Calculations on a pair made of an In substitutional on Sn and an In substitutional on Sn in rutile SnO2 in P42/mnm (charge +1, spin 3/2, about C1 symmetry, nucleus: In with 6 O at 2.07 to 2.30 Å, part of the defect, 2.29 Å from the atom with the most spin) with HSE (remark: a lower, rearranged state exists; a state with opposed spins is lower; the ground state is unsure) yield a NQCC of ¹¹⁵In of 219 MHz, a η_EFG of 0.03, a Voronoi spin population of the atom of -0.009 electrons, a site-projected net spin of s character (PAW sphere) of -0.004 electrons, a net p-electron spin within the atom's projector augmented-wave sphere of -0.008 electrons and a d-projected spin magnetization within the atom's PAW sphere of -0.002 electrons.

Calculations on a pair made of a F interstitial defect and a Zn substitutional on In in c-In2O3 (charge -1, spin 1/2, on the In site with 6 O at a mean 2.18 Å, about C1 symmetry, nucleus: In with 6 O at 2.11 to 2.24 Å, 3.53 Å from the atom with the most spin) with PBEsol on HSE06 geometries yield a NQCC of ¹¹⁵In of 120 MHz and a Voronoi spin population of the atom of -0.001 electrons.

With r2SCAN on HSE06 geometries, we obtain for an In substitutional on Hf in hafnium oxide HfO2 in Pca21 (charge +1, spin 1, about C1 symmetry, nucleus: In with 7 O at 2.06 to 2.44 Å, part of the defect, 2.33 Å from the atom with the most spin) (remark: a lower, rearranged state exists; the electron may be partly the host's own) a NQCC of ¹¹⁵In of -168 MHz and a Voronoi spin population of the atom of -0.002 electrons.

Calculations on a pair made of a Li substitutional on Zn and Ga on the Zn site in indium gallium zinc oxide InGaZnO4 in P2/m (Ga and Zn ordered in rows, charge +1, spin 1/2, about C1 symmetry, nucleus: In with 6 O at 2.15 to 2.26 Å, 3.11 Å from the atom with the most spin) with PBEsol on HSE06 geometries yield a NQCC of ¹¹⁵In of 200 MHz and a Voronoi spin population of the atom of -0.002 electrons.